First-principles data

When orthorhombic KBiRu2O6 (Imm2) (-4.5% strain along the [001] axis, no transverse cell relaxation) is calculated with vdW-DF-C09, the magnetization M is 0.30 Bohr magnetons per atom. We ran vdW-DF-cx on cubic LaMnO3 (external pressure of 12 GPa) and found that its magnetization M is 0.67 Bohr magnetons per atom.